First-principles data

Q: What does RPBE give for Al at the Σ7 (21-30)[0001] symmetric tilt grain boundary in hcp Ru (boundary loaded with 1.64 solute atoms per nm²) (remark: the same calculation in r2SCAN missed its lab check)?
A: The strongest-binding-site segregation energy, relative to the most stable site in bulk Ru (negative if bound) is -0.72 eV.